According to TASK, a onefold-coordinated O atom bonded to a single Si near the interface of amorphous SiO₂ on monolayer MoS₂ (0.5 angstroms inside the SiO₂ (amorphous) from interface 1) (remark: one site in one model; a metastable level in HSE06; includes a wider rearrangement of the stack; not converged with the cell's size; the same calculation in HSE06 missed its lab check) has a Fermi level at the +1/0 charge-state crossover, relative to the monolayer MoS₂ VBM of 0.43 eV and a Fermi level at the 0/-1 charge-state crossover, relative to the monolayer MoS₂ VBM of 0.17 eV.
At the HISS level, an O vacancy near the interface of a-HfO₂ on ML MoS₂ (z = 3.1 Å into a-HfO₂ (z = 0 at interface 1), bonding neighbors: 3 Hf) (remark: one site in one model; one charge is only metastable; a lower structure may be missing; the same calculation in HSE06 missed its lab check) shows a Fermi level at the +2/+1 charge-state crossover, relative to the monolayer MoS₂ VBM of 2.22 eV.
According to TASK, an S vacancy near the interface of a-Al₂O₃ on ML MoS₂ (1.5 Å deep in single-layer MoS₂ (interface 2), Mo-coordinated site, CN = 3) (remark: one site in one model; the same calculation in HSE06 missed its lab check) has a Fermi level at the +1/0 charge-state crossover, relative to the monolayer MoS₂ VBM of 0.15 eV.
According to TASK, a Mo vacancy near the interface of h-BN on monolayer MoS2 (3.1 Å into the monolayer MoS2 from interface 2, at a site bonded to 6 S) (remark: one site in one model; one charge is only metastable; the carrier is trapped on other atoms nearby; not converged with the cell's size; the same calculation in HSE06 missed its lab check) has a Fermi level at the -2/-3 charge-state crossover, relative to the monolayer MoS₂ VBM of 2.42 eV.